DFT results

thermal ABC-type ALD of NiSi2 (A = NiCl2, B = SiH4, C = H2) on Si-terminated NiSi2(111), doses: 10 Pa for 2 s then 100 Pa for 10 s then 100 Pa for 10 s, with 5 s purges by a mean-field microkinetic model on rev-vdW-DF2 (worse than guessing on published processes) (remark: this model missed its lab check; growth from the precursor alone may be false; some by-products' volatility is assumed; saturation is unsure, as dense layers rebuild the surface; self-limited growth, off the film's composition) -> net Ni deposition per ALD cycle at 300 °C 4.5 atoms/nm², net Si deposition per ALD cycle at 300 °C 1.8 atoms/nm²
GaAl3P4 in P-43m, Mo on Al's site, an ordered alloy by r2SCAN meta-GGA -> nearest-neighbour Mo–P distance, charge state +1 2.39 angstrom, Mo dopant offset from the lattice site at q = +1 0.01 angstrom, nearest-neighbour Mo–P distance, charge state -1 2.36 angstrom, Mo dopant offset from the lattice site at q = -1 0.00 angstrom